DFT results

mBEEF run on IrRh2Pt (R-3m), (11-20) surface, 12.2 Å film finished: DOS within ~0.2 eV of E_F = 1.394 states/eV per atom
hybrid DFT (HSE06) run on YScAgCu (F-43m, cubic) finished: DOS within ~0.2 eV of E_F = 0.556 states/eV per atom
r2SCAN+D3(BJ) run on MgZrZn2(110) slab (Fm-3m, cubic), 11.5 Å thick film finished: DOS within ~0.2 eV of E_F = 0.486 states/eV per atom
r2SCAN+SOC run on Y2Pt6P (R-3m), (0001) surface, 11.3 Å film finished: DOS within ~0.2 eV of E_F = 0.236 states/eV per atom
hybrid DFT (HSE06) run on ScIrCoIn(110) slab (F-43m, cubic), 6.7 Å thick film finished: DOS within ~0.2 eV of E_F = 0.450 states/eV per atom
r2SCAN+SOC run on HfZr2TiN4 (P4mm), (110) surface, 9.0 Å film finished: DOS within ~0.2 eV of E_F = 0.406 states/eV per atom
DFT (PBEsol) run on TiCo2Al, (100)-oriented film, ~9 Å thick, indexed on the ordered crystal's axes (remark: doubtful: the cells may be in different spin or electronic states, so their differences needn't come from the stated change) finished: DOS within ~0.2 eV of E_F = 0.986 states/eV per atom
vdW-DF run on NbNi3, (0001)-oriented film, approximately 13 Å thick, with Ta on the outermost Nb sites finished: DOS within ~0.2 eV of E_F = 0.509 states/eV per atom
hybrid DFT (HSE06) run on Ti2TaGe2(100) slab (P4/mbm, tetragonal), 10.2 Å thick film finished: DOS within ~0.2 eV of E_F = 0.553 states/eV per atom
DFT (PBEsol) run on TaSi(001) slab (P213, cubic), 10.0 Å thick film finished: DOS within ~0.2 eV of E_F = 0.457 states/eV per atom
rVV10 run on AgSeO3 (P21/m, monoclinic), atomically thin sheet, 1 monolayer finished: DOS within ~0.2 eV of E_F = 0.632 states/eV per atom
DFT (r2SCAN) run on Ag5Al6 (C2/m), (100) surface, 9.3 Å film finished: DOS within ~0.2 eV of E_F = 0.259 states/eV per atom
hybrid DFT (HSE06) run on MgRuNiAl(110) slab (F-43m, cubic), 16.8 Å thick film (remark: doubtful) finished: DOS within ~0.2 eV of E_F = 0.363 states/eV per atom
DFT (PBEsol) run on CuNiO2 (C2/m, monoclinic) finished: DOS within ~0.2 eV of E_F = 0.312 states/eV per atom, average Fermi velocity = 2.469 10⁵ m/s, spin polarization near the Fermi level = 83.16 %, highest spin magnetic moment among all atomic sites = 1.098 Bohr magnetons
DFT (PBEsol) run on Mn2Fe3Co2(110) slab (C2/m, monoclinic), 7.6 Å thick film finished: DOS within ~0.2 eV of E_F = 1.352 states/eV per atom, spin polarization near the Fermi level = -5.15 %, highest spin magnetic moment among all atomic sites = 2.514 Bohr magnetons
hybrid DFT (HSE06) run on LaPd2Ga (R-3m) finished: DOS within ~0.2 eV of E_F = 0.434 states/eV per atom, average Fermi velocity = 6.495 10⁵ m/s